{"formula": "TiO2", "sg": "P4_2/mnm", "case": "cleavage along the (111) plane, rutile-type, corrugated cut interlocking by 0.24 Å, O-terminated on both sides", "xc": "r2SCAN", "remark": "not checked against measurements; this cut was chosen for its relaxed work, and a flat one may break fewer bonds", "critical cleavage stress σc for rigid separation [GPa]": 40.4, "critical opening δc at peak cohesive stress [Å]": 0.52}